DFT results

At the r2SCAN+rVV10 level, Si substituting for Ni at the coincidence interface of Pnma NiSi(010) with two sheets of graphene (1.13 nm² of interface per antisite defect, lattices rotated 12.6° and matched at 4:21 surface cells, imposed graphene strains 2.4% and 1%) (remark: not checked against measurements; an idealized interface, with no sites tried inside the graphene) shows a fracture-surface segregation energy of an antisite atom in NiSi, from a bulk substitutional site to the NiSi fracture surface, negative if bound of -2.63 eV.
According to DFT (r2SCAN), Si substituting for Ni at the coincidence interface of Pnma NiSi(010) with Ta-terminated WC-type TaN(0001) (1.42 nm² per antisite atom, 5:19 surface unit cells, rotation angle 7.4°, misfit strains of 3.5% and -3% taken up by TaN) (remark: not checked against measurements; an idealized interface, with no sites tried inside the TaN; a lower, rearranged form on a fracture surface isn't counted; the host has moments that may be an artifact; the conductor would break within itself first) has a fracture-surface segregation energy of an antisite atom in NiSi, from a bulk substitutional site to the NiSi fracture surface, negative if bound of -2.82 eV.